Computed values

According to PBEsol+SOC, MnFe2Ni in P4/mmm (remark: doubtful) has a magnetization M of 0.70 μB per atom.
According to LDA, IrRh2Fe3Cu2 in Fmmm has a magnetization M of 1.23 μB per atom.
At the LDA level, CuCrO2 in P63/mmc (-0.75% biaxial strain in the (0001) plane) shows a magnetization M of 0.75 μB per atom.
At the HSE06 level, Ca2MnO4 in I4/mmm (on the lattice of Ca2TaO4) shows a magnetization M of 0.43 μB per atom.
According to PBEsol, HfMnRhFe in P4/nmm has a magnetization M of 1.05 μB per atom.
According to rMS-RPBEl, Fe3GaGe2 in P6/mmm has a magnetization M of 0.80 μB per atom.
According to MS-B86bl, Mn3FeCoGe3 in P6322 has a magnetization M of 1.51 μB per atom.
At the WC level, Au7Co in Fm-3m (on the lattice of Ir7Co) shows a magnetization M of 0.15 μB per atom.
At the MS0 level, CaFe2Si2 in I4/mmm (at 2 GPa) shows a magnetization M of 0.65 μB per atom.
At the HSE12 level, Fe6In2SnPb3 in Imm2 (at 3 GPa) (remark: not the ground state) shows a magnetization M of 1.38 μB per atom.
At the r²SCAN level, MnPtCo4 in Cmmm shows a magnetization M of 1.89 μB per atom.
According to r²SCAN, Mn7Pd9 in I4/mmm (at 6 GPa) (remark: not the ground state) has a magnetization M of 2.01 μB per atom.